First-principles data

## Bi2 Hf3 Sb1 (Cmcm)
r2SCAN results
ΔHf: -0.38 eV atom⁻¹

## C1 Lu6 N2 (C2/m)
HSE06 results
ΔHf: -0.94 eV atom⁻¹

## Ge1 O3 Sn1 (Cmcm)
optB88-vdW results
remark: doubtful: it relaxed to a cell whose proportions differ from the given one's by over 8%
ΔHf: -1.45 eV atom⁻¹

## Ag1 Eu1 F1 Se1 (P4/nmm)
PBEsol results
ΔHf: -2.00 eV atom⁻¹

## Hf1 Pt1 S3 Te1 (P3m1)
r2SCAN+rVV10 results
ΔHf: -1.12 eV atom⁻¹

## NaBi2NbSe6 (C2/m)
PBEsol results
ΔHf: -0.47 eV atom⁻¹

## Co7 Mo1 (Pmmm)
SevenNet-0 (machine-learned potential) results
ΔHf: 0.00 eV atom⁻¹

## Al1 As1 B3 Sb3 (Pmm2)
HSE06 results
remark: doubtful: it includes the strain energy of another functional's geometry
ΔHf: 0.20 eV atom⁻¹

## Ag1 H4 N1 Te4 W1 (I-4)
r2SCAN+D3(BJ) results
ΔHf: -0.13 eV atom⁻¹

## WCuRu3 (Cm)
PET-OMat-S (machine-learned potential) results
ΔHf: 0.15 eV atom⁻¹

## Cu1 O2 Zn1 (P3m1)
SOGGA results
ΔHf: -0.88 eV atom⁻¹

## ordered Ca3Si0.5Ge0.5O (P4/mmm)
LDA results
ΔHf: -1.78 eV atom⁻¹

## Fe5 In1 (P-3m1)
PBEsol results
ΔHf: 0.11 eV atom⁻¹

## W3MoSe2Te6 (P3m1)
PBEsol results
remark: doubtful: it includes the strain energy of another functional's geometry
ΔHf: -0.20 eV atom⁻¹

## Mg1 Se8 W5 (F-43m)
PET-OMat-S (machine-learned potential) results
ΔHf: -0.02 eV atom⁻¹

## CoNiAgCu (Pmm2)
MACE-MPA-0 (machine-learned potential) results
ΔHf: 0.27 eV atom⁻¹